Crystal, Symmetry, Case, Functional, Remark, Result
"Si0.5Ge0.5(100) slab with one Si-bound OH and one Ge-bound H per dimer, alternating between the two sides of the row", -, "Cl atom (bonded to Si of the surface) of reacted ClF3 (split into Cl (on Si) and 3 × F (on Si)), coverage 0.82 per nm²", r²SCAN ΔSCF on r²SCAN+rVV10 geometries, one random arrangement of the alloy; other products may be lower, "core-level Cl 2p3/2 binding energy (from the vacuum level of the adsorbate-free surface, calibrated to one measured line) 204.41 eV"
cubic Y2O3, "Ia-3, #206", "oxygen vacancy next to a substitutional hafnium impurity at the yttrium site, charge 0, spin 1/2, on the Y site with 6 O at a mean 2.28 Å, about C1 symmetry, nucleus: O with 4 Y at 2.23 to 2.29 Å, 4.51 Å from the atom with the most spin", r²SCAN on HSE06 geometries, -, quadrupole coupling eQVzz/h of ¹⁷O 0.59 MHz; net spin on the atom (in its Voronoi cell) 0.035 electrons
monoclinic HfO2, "P21/c, #14", "hydrogen at an interstitial site next to a substitutional titanium impurity at the hafnium site, net spin 1 μB at charge -2 and 2 μB at charge -3", HSE, the pair isn't bound at some charges; from an extrapolated curve; such values missed their lab check, "relaxation energy (charge -3, from the geometry of charge -2) 0.93 eV; Huang Rhys factor (charge -3, from the geometry of charge -2) 18"
gas-phase formation of In(CH3S)Cl2 and HCl from InCl3 and CH3SH by protonolysis, -, -, ωB97X-D3(BJ), -, In-Cl distance (reacting bond in the first reactant) 2.28 Å; In-Cl Mayer bond order (reacting bond in the first reactant) 1.06; Hirshfeld charge on the In in the first reactant 0.67 e; H-S distance (reacting bond in the second reactant) 1.34 Å; H-S Mayer bond order (reacting bond in the second reactant) 0.98
"freestanding (100)-oriented ZrO2 thin film 6 cation layers thick, cut from the ferroelectric orthorhombic Pca2_1 phase", -, "polar axis c, 1×2 cell, bare, doped with 1 Zn for Zr and 1 O vacancy per 51 Å² cell, dopants in the second cation layer", PBEsol on r²SCAN+rVV10 geometries, not checked against measurements, solution energy (taking up wurtzite ZnO and giving off monoclinic ZrO2) 0.810 eV per Zn; change on doping in the vacuum-level step (face near the dopants minus far face) 0.17 eV
"Σ3 (111)[1-10] symmetric tilt grain-boundary diffusion of the substitutional P–vacancy pair, vacancy on Al sites, in CsCl-type RhAl", -, -, r²SCAN, not checked against measurements, segregation energy from the same defect in bulk RhAl (negative if bound) -1.79 eV
reaction Ti(CH2)(CH3)Cp2* → Ti(CH3)Cp2* + CH2* on Si/Ti-terminated Ti5Si3(0001), -, -, r²SCAN+rVV10//rev-vdW-DF2, "the same calculation in rev-vdW-DF2 missed its lab check; a bond is so stretched that an adsorbate may be little more than its pieces; run without spin, with rev-vdW-DF2's change with spin added; the program warned about an electronic state; an adsorbate's ring lies on the surface, and has nearly left its metal; the barrier may be far too high, as the path may not begin at the reactant's lowest pose", activation barrier from the adsorbed reactant 0.95 eV
the reaction CN* → C* + N* on Ir(111) precovered with 5.8 N per nm², -, 1.03 nm² cell, r²SCAN+rVV10//rev-vdW-DF2, not checked against measurements, reaction energy (each species adsorbed separately) 1.12 eV